| Crystal | Space group | Method | Shear modulus [GPa] | Young's modulus [GPa] |
|---|---|---|---|---|
| Ca3MoO6 | R-3 | r2SCAN meta-GGA | 51 | 135 |
| Ni3Mo2O8(TeO3) | C2/m | r2SCAN meta-GGA | 54 | 139 |
| Sc4ZrN5 | I4/mmm | r2SCAN meta-GGA | 174 | 414 |
| Ti4CrBi2 | I4/mcm | r2SCAN+rVV10 | 52 | 128 |